{"formula": "Mg2Nb2S7", "sg": "C2/m", "xc": "HISS+SOC", "calculated band gap [eV]": 1.75}